DFT results

Q: What does N12-SX give for tetragonal Al1 Cd1 In1 S4 in #82?
A: The computed E_gap is 2.83 eV.
Measurements on Al1 Cd1 In1 S4 (hexagonal) find a band gap of 3.2 eV.